## K2 Li1 Na1 Te2 (space group Ibam)
r2SCAN+rVV10 results
Vzz(K): 0.72 ×10²¹ V/m²
EFG asymmetry parameter η at the K site: 0.25
absolute value of eQV_zz/h at the potassium nucleus: 1.05 MHz
highest zero-field quadrupole resonance frequency of the K nuclei: 0.528 MHz
Vzz(Na): -0.31 ×10²¹ V/m²
EFG asymmetry parameter η at the Na site: 0.68

## Ce4 O9 Th1 (space group I-4)
r2SCAN+U results
local magnetic moment on Ce: 0.49 Bohr magnetons

## C20H22N2O10 (space group P-1)
r2SCAN+rVV10 shifted to the HSE06 gap results
direct optical absorption onset E_onset at 1 μm⁻¹: 3.26 eV
calculated optical absorption onset relative to Eg: 0.11 eV
direct optical absorption onset E_onset at 10 μm⁻¹: 3.70 eV
α_dir(589 nm): 0.00 per μm
ideal PCE at 0.5 μm absorber thickness (direct transitions only): 2.2 %

## ZrTcSb (space group I4/mmm)
DFT (r2SCAN) results
N(EF): 0.69 per eV per atom

## Se2 Y3 (space group R-3m)
r2SCAN+rVV10 results
bare plasma frequency ωpl: 2.71 eV
square root of the mean-square Fermi velocity: 3.97 ×10⁵ m/s
ρ0λ product: 29.8 ×10⁻¹⁶ Ω m²
minimum unscreened plasma frequency: 2.65 eV
maximum plasma frequency: 2.83 eV
best-axis ρλ: 29.3 ×10⁻¹⁶ Ω m²

## Au1 Ti1 V1 (space group P4/nmm)
DFT (r2SCAN) results
mean atoms-in-molecules (AIM) basin volume for Ti: 11.4 Å3
mean atoms-in-molecules (AIM) basin volume for V: 15.8 Å3
mean atoms-in-molecules (AIM) basin volume for Au: 21.3 Å3

## Al2 Cr1 Ir2 Ni1 V2 (space group P-4m2)
DFT (r2SCAN) results
Vzz(Al): -0.77 ×10²¹ V/m²
EFG asymmetry parameter η at the Al site: 0.57
absolute value of eQV_zz/h at the aluminum nucleus: 2.74 MHz
highest zero-field quadrupole resonance frequency of the Al nuclei: 0.778 MHz

## Ba1 O12 Pd3 Rh4 (space group Im-3)
DFT (r2SCAN) results
elastic constant C11: 346 GPa
elastic constant C12: 167 GPa
elastic constant C44: 80.3 GPa